Calculated properties

formula; symmetry; system; method; γ_surf [J/m2]
tetragonal MgAgCu₂; I4̄m2, tetragonal; (100) slab, 3.8 Å thick; MACE-MPA-0 (machine-learned potential); 0.89
tetragonal La₄Ag₂O; I4/mmm, tetragonal; (100) slab, 12.4 Å thick; MACE-MPA-0 (machine-learned potential); 0.63